Calculated properties

At the r²SCAN level, Nd2MgPd2 (P4/mbm) shows a bulk modulus of 73 GPa.
At the r2SCAN+U+rVV10 level, a (102)-oriented surface of Cu3(BO3)2 (P-1) shows a surface energy of 0.9 J/m².
At the HSE level, ThTe4 (I422) shows a calculated least direct gap of 1.15 eV and a calculated band gap with spin-orbit coupling of 0.24 eV.
At the r2SCAN, with faces that a learned potential relaxed and DFT didn't level, BaLaPd2 (Pmmn) shows a formation energy of a 5 nm particle, from slabs that a learned potential relaxed and DFT didn't of -0.554 eV per atom.
According to r2SCAN+rVV10, Ca2Mg(CN2)3 (R-3c) has a volume of 13 Å³ per atom.
At the r2SCAN+rVV10 level, Ba5Sb2P (C2/c) shows a shear modulus of 13 GPa and a Young's modulus of 33 GPa.
According to r²SCAN, a (100)-oriented surface of Heusler Ru2TaAl (Fm-3m) has a surface energy of 3.4 J/m².
According to r2SCAN+rVV10, Sr3GeI2 (C2/m) has a density of 4.31 g/cm³, an energy above competing phases of -11 meV/atom and a cohesive energy of 3.49 eV/atom.
At the HSE06, as a correction to r2SCAN+rVV10 level, a (110)-oriented surface of GaAl3Ge4As4O24 (Pmm2) shows an ionisation energy by HSE06 of 9.54 eV and an electron affinity by HSE06 at the most stable face of 5.73 eV.
At the r2SCAN+rVV10 level, the (01-11) surface of KAc2SbTe2 (P-3m1) shows a surface energy of 0.6 J/m².
In experiments on PtO2 (phase not stated), the formation enthalpy is -134 kJ/mol (298 K). According to B3LYP, PtO2 (Pa-3) has a formation energy of -0.5 eV per atom.
According to RPBE, a (001)-oriented surface of Ir2AgP2Cl (I4/mmm) has an adsorption energy of H by RPBE of 0.21 eV.
According to r²SCAN, KBa3Sr4Ir4Ta4O24 (P-43m) has a density of 8.62 g/cm³, an energy above competing phases of 26 meV/atom, a cohesive energy of 6.16 eV/atom and a states at Fermi level of 0.34 per eV per atom.
According to r²SCAN, a (10-11)-oriented surface of Fe8Ga (R-3) has a work function of 4.3 eV.
According to r2SCAN+U, double perovskite Sr2CoUO6 has a density of 6.82 g/cm³ and an energy above competing phases of 12 meV/atom.
At the r²SCAN level, BiCuCl4 (P21/c) shows a bulk modulus of 12 GPa.